Simulation summary

[r2SCAN+rVV10] orthorhombic AgBaCeSe₃ [No. 63]: computed energy gap = 0.75 eV
[HSE06] monoclinic PSb₂SeSr₆ [No. 14]: computed energy gap = 0.00 eV
[HSE06] La3Rh7Au2 [R-3m]: computed energy gap = 0.00 eV
[HSE06] monoclinic HfSe₃Tl₂ [No. 11]: computed energy gap = 1.03 eV
[GW (G0W0@r2SCAN)] hexagonal CrSi₂: computed energy gap = 0.53 eV; vs expt.: band gap = 0.35 eV (C40 hexagonal, indirect)
[HSE06] Na2EuZnSb2 [Pmc21]: computed energy gap = 0.26 eV
[r2SCAN] cubic InTi₃ [No. 223]: computed energy gap = 0.00 eV
[HSE06] YInWO6 [P42nm]: computed energy gap = 3.87 eV
[HSE06] Ruddlesden-Popper BaFe₂La₂O₇: computed energy gap = 3.73 eV
[HSE06] rhombohedral CrI₆K₂Tl [No. 148]: computed energy gap = 1.78 eV
[HSE06] tetragonal Br₂Cl₅Cu₂K₃ [No. 139]: computed energy gap = 0.00 eV
[HSE06] monoclinic As₃InO₉ [No. 9]: computed energy gap = 4.54 eV
[r2SCAN+U] monoclinic FeNb₂O₆ [No. 14]: computed energy gap = 1.63 eV; vs expt.: FeNb2O6 (columbite, Pbcn): band gap = 2.08 eV (Fe2+ to Nb5+ charge transfer)
[HSE06] orthorhombic O₉P₃Pr [No. 20] (remark: 4f levels left out): computed energy gap = 7.47 eV
[HSE06] 10H-CSi [No. 156]: computed energy gap = 2.90 eV; vs expt.: CSi (phase not stated): band gap = 2.9 eV
[HSE06] orthorhombic F₅K₂Rb₂ [No. 64]: computed energy gap = 0.06 eV